DFT results

| Crystal | Space group | Theory | Interband ε2 (0.5 eV) | Interband ε2 (0.75 eV) | Interband ε2 (1 eV) | Interband ε2 (1.25 eV) | Interband ε2 (1.5 eV) | Interband ε2 (2 eV) |
|---|---|---|---|---|---|---|---|---|
| SrPd3Si2 | Imma | DFT (r2SCAN) | 57 | 31 | 19 | 20 | 15 | 12 |